Simulation summary

Compound, Space group, Method, Result
Ce₃PuRb₄Se₈, "R-3m, No. 166", r2SCAN+rVV10 shifted to the HSE06 gap, refractive index at 589 nm (across c) 2.22; refractive index at 589 nm (along c) 2.07
HfB12, Fm-3m, r2SCAN, "electrons per atom (filled shells, Hf 5d) 2.6; band centre from the Fermi level (filled shells, Hf 5d) -4.61 eV; electrons per atom (filled shells, B 2p) 2.4; band centre from the Fermi level (filled shells, B 2p) -5.91 eV"